O-doped 3C-SiC (F-43m) with 6.25% of the Si sites substituted (3.0×10²¹ cm⁻³), periodic impurities in the neutral charge state, lattice vectors from r2SCAN before doping, defect point group C$_{2v}$, SOC off; TASK on r2SCAN geometries (remark: not checked against measurements); shift on doping of the fourth-lowest level into which the valence band edge splits (majority spin) 0.421 eV; spectral weight of the fourth-lowest level into which the valence band edge splits (majority spin) 14 %